First-principles data

crystal; symmetry; system; theory; remark; result
Ni monomer on bare TaC(100); -; unreacted with the surface; r2SCAN+rVV10; this method missed its lab check; E_bind vs. free atom (> 0 if bound) 3.40 eV
Cu substituting for Si at the Σ3 (112)[1-10] symmetric tilt grain boundary in fluorite CoSi2; -; one solute atom per 1.04 nm²; RPBE; "not checked against measurements; the fracture surfaces are metastable"; change in Griffith work of interfacial separation per solute atom (Rice-Wang, negative if embrittling), solute at the energetically preferred site on either fracture surface -0.25 eV
reaction Sc(Me-amd)3* → Sc(Me-amd)2* + Me-amd* on Al/Sc-terminated Al3Sc(111) precovered with 2.0 Me-amd per nm²; -; 2.03 nm² cell, Me-amd: N,N'-dimethylacetamidinate; r2SCAN+rVV10//rev-vdW-DF2; "the same calculation in rev-vdW-DF2 missed its lab check on clean surfaces' barriers; the layer rearranges into a higher form than its reference, and a lower one may exist"; activation energy (E_a) relative to the adsorbed reactant state 1.16 eV
near-interface interstitial H atom in the pseudomorphic In0.5Ga0.5P-on-GaAs(001) stack; -; 5.3 Å into the In0.5Ga0.5P from interface 1, bonded to 1 P at charge +1, bonded to 1 Ga at charge -1; HSE06 hybrid DFT; "one site in one model; its depth differs with its charge"; "net spin magnetic moment in charge state +1 0.00 Bohr magnetons; shortest bond length of the H atom, to P, charge state +1 1.418 angstrom; IAO partial charge on H (charge state +1) -0.02 e"
silicon-doped Zn2SnO4 (P4122) (Si on 6.25% of Sn sites, 7.7 × 10²⁰ Si atoms per cm³); -; periodic array of neutral dopants, at the undoped r2SCAN lattice, no spin-orbit coupling; TASK on r2SCAN geometries; not checked against measurements; "doping-induced shift of the lowest sublevel of the split valence band edge -0.006 eV; Bloch spectral weight of the lowest level of the split VBM 75 %; energy shift upon doping of the second-lowest component of the split valence band maximum 0.090 eV; spectral weight w of the second-lowest-lying state split from the VB edge 22 %"
water interstitial (H2O or 2 OH) in amorphous In-Ga-Zn oxide of atomic ratio In:Ga:Zn = 1:1:4; -; mean over sites beside voids; HSE06 hybrid DFT; "a learned potential made the glass; not checked against measurements, and a related check on crystals missed"; E(2 OH) − E(intact molecule) -0.58 eV
bare W(110); -; "C atom (in CH2; bonded to 2 H, and to 3 W of the surface) of the adsorbed product of the step Me* → CH2* + H* (earlier: Me is adsorbed alone), coverage 0.88 per nm²"; r2SCAN ΔSCF on r2SCAN+rVV10 geometries; "its lab check passed, but had no case like this; the product may have lower forms"; C 1s BE (vs. E_F, one-point calibration to experiment) 283.55 eV
cubic O3Y2; Ia-3, #206; migration of the Be_Y–V_Y pair, path: the lowest for long-range travel, charge -4; GGA-PBEsol; "the pair may not be bound; not checked against measurements"; migration barrier 2.34 eV
RhSi; Pnma, #62; Sb_Si defect; r2SCAN meta-GGA; not checked against measurements; dissolution energy of Sb with elemental bulk Sb and Si as reference states 1.41 eV
interstitial O in amorphous Ga-Zn oxide (Ga:Zn = 1:2); -; at a site where it rests at charge 0 as a peroxide ion, with O bonded to Ga at 1.94 Å, Ga at 1.94 Å, and O bonded to Zn at 2.05 Å, Zn at 2.06 Å; HISS; "a learned potential made the glass; not checked against measurements, and a related check on crystals missed; a single hole may be bound too weakly; one site in one model; a lower form exists; includes a lasting rearrangement of the glass"; effective correlation energy U_eff -0.65 eV
vitreous GeO2; -; reaction Ge-O + HCl → Ge-Cl + H-O of one molecule with one Ge-O bond, at one 1.75 Å bond picked for a low transition state, with the attacked Ge bonded to 4 O, and the leaving O to 2 Ge at an angle of 128° to the bond, at the transition state; r2SCAN+rVV10; "a learned potential made the glass; other bonds change too; the highest of 2 saddles; a higher saddle may lie on the way"; "net atomic charge on the attacked Ge (Bader) 2.45 e; QTAIM charge of the leaving O atom -1.28 e; AIM charge on the chlorine atom from the reactant molecule -0.56 e; Bader charge of the transferred hydrogen 0.69 e"
the gas-phase ligand exchange RhH(CO)4 + SiH3N(CH3)2 → Rh(N(CH3)2)(CO)4 + SiH4; -; -; ωB97X-D3(BJ); -; "length of the new rhodium–nitrogen bond in the first reaction product 2.07 angstrom; first-product Mayer bond order for the newly created Rh–N bond 0.83; charge on Rh in the first product from Hirshfeld population analysis 0.25 e; length of the new silicon–hydrogen bond in the second reaction product 1.48 angstrom; Mayer bond order between the newly bonded Si and H atoms in the second product 0.96; Hirshfeld atomic charge of Si in the second reaction product 0.29 e"
CH2C(O)CHCC(ads) on RuAl(110) with Al/Ru termination; -; -; rev-vdW-DF2; -; "shortest C–Ru bond length between adsorbate and surface 1.94 angstrom; shortest C–Al bond length between adsorbate and surface 2.19 angstrom; shortest O–Al bond length between adsorbate and surface 1.89 angstrom; shortest O–Ru bond length between adsorbate and surface 2.29 angstrom; largest C-C bond length inside the adsorbate 1.44 angstrom; longest intra-adsorbate C-H bond length 1.10 angstrom"
Si3N4 on the polar faces of GaN; -; "N atom (bonded to 3 Si at 1.72 to 1.79 Å; 4.8 Å from the defect's centre; 5.3 Å into the amorphous Si3N4 from the interface at the N face (000-1) of GaN) at an N vacancy (charge +1; 5.1 Å into the amorphous Si3N4 from the interface at the Ga face (0001) of GaN) in a stack"; r2SCAN ΔSCF on HSE06 geometries; "atoms' shifts narrowly missed their lab check; one small model of the interface; includes a wider rearrangement of the stack; atoms move off their sites; a lower structure may be missing; includes this model's interface dipole"; N 1s BE shift (reference: mean line position inside defect-free GaN) 0.25 eV
β-N4Si3; -; (C_Si + Ge_Si) complex, in its lowest form at each charge; DD-r2SCAN; not checked against measurements; "E(2−/−) - E_VBM 4.90 eV; pressure coefficient of ε(-1/-2) − E_V 15 meV/GPa; linear pressure coefficient of E_CBM − ε(-1/-2) 0 meV/GPa"
amorphous 3:2:1 indium-gallium-zinc oxide; -; "Ga atom (bonded to 4 O; 3.14 Å from the defect) at an O vacancy holding one H (charge -1; as H on metal; the missing O was bonded to 2 In, 1 Ga and 1 Zn; nearest metals Ga at 1.6 Å, In at 2.1 Å, In at 2.2 Å, Zn at 2.9 Å and Zn at 3.0 Å)"; r2SCAN meta-GGA; "not checked against measurements; a learned potential made the glass; it may ionize in a larger cell; metals trap two of the electrons, and in HSE06 such forms are almost never as stable as charge +1; without the cell's charged background, about 0.2 eV higher per unit of positive charge; with the core hole its sign may differ"; "ΔE_B(Ga 1s, initial state) with respect to the pristine-film Ga average -0.33 eV; initial-state ΔBE(Ga 1s) vs. the same atom without the defect -0.31 eV"
hydroxylated wurtzite ZnO (10-10) with terminal OH, bridging OH and H2O densities of 3.0, 3.0 and 3.0 nm⁻² respectively; -; reaction O-H* + BCl3 → O-BCl2* + HCl (first ligand exchange), 1.34 nm² cell; r2SCAN+rVV10; "other bonds change too; the saddle covers only part of the step"; "Bader charge of the reacting H atom at the transition state 0.62 e; Bader charge of the reacting B atom at the transition state 2.16 e; Bader charge of the reacting Cl atom at the transition state -0.69 e"
GaN; -; Ag_i defect, charge +2, spin 1/2, about Cs symmetry, nucleus: Ga with 4 N at 1.90 to 1.95 Å, 1.9 Å from the atom with the most spin; PBEsol on HSE06 geometries; the isotropic part lacks core polarization; "⁶⁹Ga isotropic hyperfine coupling -56.6 MHz; Ga-69 dipolar hyperfine constant A_dip (A∥ = A_iso + 2A_dip) -0.89 MHz"
amorphous 3:1:1 indium-gallium-zinc oxide; -; "Ga atom (with a share of the trapped electrons; neighbours O at 1.86, 1.93 and 1.93 Å; nearest metal Ga at 2.45 Å; 2.62 Å from the defect) at interstitial H (charge -1; as a hydroxyl; nearest metals Zn at 2.5 Å, In at 2.6 Å, In at 2.6 Å, Ga at 2.6 Å and In at 2.9 Å)"; LAK ΔSCF on r2SCAN geometries; "not checked against measurements; a learned potential made the glass; metals trap two of the electrons, and in HSE06 such forms are almost never as stable as charge +1; includes a lasting rearrangement of the glass; without the cell's charged background, about 0.2 eV higher per unit of positive charge"; Ga 2p core-level shift (CLS) from the mean Ga binding energy in the pristine film -0.49 eV
amorphous Ga-Zn-O with Ga:Zn = 1:1; -; "O atom (bonded to 3 Ga; to 3 Ga and 1 Zn without the defect; 2.89 Å from the defect) at an O vacancy (charge 0; the missing O was bonded to 2 Ga and 1 Zn; nearest metals Zn at 1.5 Å, Ga at 1.6 Å, Ga at 2.5 Å, Zn at 3.0 Å and Ga at 3.3 Å)"; r2SCAN meta-GGA; "not checked against measurements; a learned potential made the glass; with the core hole its sign may differ"; "ΔE_B(O 1s, initial state) with respect to the pristine-film O average 0.08 eV; initial-state ΔBE(O 1s) vs. the same atom without the defect -0.11 eV"
aqueous [Mg(C6H6O7)(H2O)3]; -; "octahedral, singlet, ligand bound by 1 alcohol OH and 2 carboxyl O, protonated at carboxyl O and coordinated alcohol O; ligand, in any protonation state: citrate"; ωB97M-V/SMD//B3LYP-D4 with no outer waters; -; "energy of the highest occupied molecular orbital -10.028 eV; lowest unoccupied molecular orbital (LUMO) energy (state may be diffuse) 0.493 eV; continuum solvation energy -304.5 kJ mol⁻¹; total dipole moment 28.40 D"
amorphous In-Zn oxide (In:Zn = 1:2); -; O atom (bonded to 2 In and 2 Zn at 2.07 to 2.17 Å), defect-free, quenched sample 7; r2SCAN meta-GGA; "such values missed their lab check; a learned potential made the glass"; "C_Q (e²qQ/h) of ¹⁷O 2.44 MHz; electric field gradient asymmetry parameter 0.64"
reaction CuCl* + Al* → AlCl* + Cu* on Al/Cu-terminated η2-CuAl(001) (axes b < c < a); -; -; rev-vdW-DF2; "this method missed its lab check; the saddle is only one stage's, and another may be higher; DFT didn't follow the whole path"; ΔE‡ from the separately adsorbed reactants 0.68 eV
surface reaction MoF6_ads → MoF5_ads + F_ads on Mo(321) with 5.4 × 10¹⁴ cm⁻² of preadsorbed Al; -; 1.11 nm² cell; rev-vdW-DF2; this method missed its lab check on clean surfaces' barriers; "activation energy (E_a) relative to the adsorbed reactant state 0.02 eV; E_TS − E(gas-phase reactant) -3.34 eV"